First-principles data

Crystal  Case  Theory  Remark  Solute-induced change in the work of separation per solute atom in the Rice-Wang model, solute on the Ru side after fracture (negative = embrittling) [eV]  Segregation-induced change in ideal work of fracture per unit area, solute ending up on the Ru fracture surface [J/m2]
H at the coincidence interface of Ru(0001) with bcc Ta(110)  one solute atom per 0.76 nm², matched at 6:5 surface cells, rotated by 19.5°, Ta strained by 0.2% and -1.8%  r²SCAN  this method missed its lab check; an idealized interface, with no sites tried inside the Ta; the conductor would break within itself first  -0.32  -0.07